First-principles data

crystal  space group  system  method  remark  result
YPb2  Cmcm  under biaxial strain of +1.5% in the (100) plane, other dimensions fixed  PBEsol  without LO-TO splitting  top optical phonon 145 cm⁻¹
Mg2Ni3PdAl2  I4mm  -  PBEsol  -  longitudinal speed of sound in a polycrystal 5.565 km/s; transverse speed of sound in a polycrystal 2.829 km/s; elastic Debye temperature 398.5 K